The neutral V_Cu defect in ScCu4P2 (P42/mnm) (periodic cell with 28 atoms) was studied in DFT-r2SCAN, where its average outward breathing displacement of the defect's nearest neighbours equals -0.039 Å and its max. displacement of host atoms equals 0.159 Å.
Within HSEsol, the (110) face of Fe4Pt3Ni (P4/mmm) (d_slab = 9.4 Å) is found to have an E_vac − E_F of 4.76 eV.
Within r2SCAN+D3(BJ), the P_Se defect (site 2 of 6) in HfPt3Se6Te2 (P3m1) (on 1 of 18 sublattice sites) is found to have an energy of substitution of 0.83 eV.
Within DFT (LDA), the (101) surface of TiTaSi (P4/nmm) (9.6 Å film) is found to have an electronic density of states near the Fermi level (within about 0.2 eV) of 0.982 states/eV per atom.
Within r2SCAN+rVV10, a neutral Hg vacancy in Hg2NiTeO6 (R-3) (40-atom cell, from the pure elements) (remark: not the ground state; doubtful: it includes the strain energy of another functional's geometry) is found to have a formation enthalpy of 3.48 eV.
Within DFT-HSE06, the neutral Ru_Cr defect in Nb2CrRuN2 (P4mm) (periodic cell with 24 atoms) is found to have an electronic density of states near the Fermi level (within about 0.4 eV) of 0.383 states/eV per atom.
Within r2SCAN+rVV10+SOC, RuPb2 (P42/mnm) is found to have an electronic density of states near the Fermi level (within about 0.4 eV) of 0.459 states/eV per atom.
Within PET-OMat-S (machine-learned potential), the Y_Sc defect (next to 3 Se and 3 Te) in Sc3Te2Se2 (P-1) (on 1 of 12 sublattice sites) is found to have an energy of substitution of -0.36 eV.
The (010) face of SrScCuTe3 (P21/m) (d_slab = 8.4 Å) was studied in MS1, where its electron affinity (EA) equals 3.33 eV.
Within DFT-PBEsol, Th substituting for Ce in CsCeCuS3 (Cmcm) (1 in 6) is found to have an energy of substitution of -0.47 eV.
The (100) face of ordered Mg0.6Zn0.4 (Immm) (d_slab = 6.6 Å) was studied in DFT-HSE06, where its calculated energy gap equals 0.00 eV.
A (11-20)-cut slab of LaY4Al2 (approximately 8 Å thick, indexed in the ordered unit cell, with Cd on the outermost Al sites) was studied in DFT-PBEsol, where its mean distance to the closest neighbouring atom equals 3.081 Å, its z_max − z_min of the atomic positions equals 5.736 Å and its substituent–host NN distance in the slab equals 3.041 Å.